Calculated properties

Task: estimate the MACE-MPA-0 (machine-learned potential) result for the (101̄0) CdMg₁₀Pb surface in P6̄2m (14.3 Å film).
Answer: surface energy per unit area 0.65 J/m²

Q: What does DFT (PBEsol) give for the (001) bcc iron surface in Im3̄m (11.2 Å film)?
A: The density of states N(E) averaged over approximately EF ± 0.2 eV is 1.287 states/eV per atom, the degree of spin polarisation around EF is -8.41 % and the maximum atom-resolved spin moment is 2.879 μB.

Q: What does DFT (PBE) give for a (110)-oriented slab of FeV (about 10 Å thick, with Al for the outermost V)?
A: The average nearest-neighbor distance is 2.379 Å, the vertical height h between the lowest and highest atoms is 8.235 Å and the substituent–host NN distance in the slab is 2.503 Å.

Task: estimate the r2SCAN meta-GGA result for the (100) As₂CaPd₂ surface in I4/mmm (8.6 Å film).
Answer: work function 4.14 eV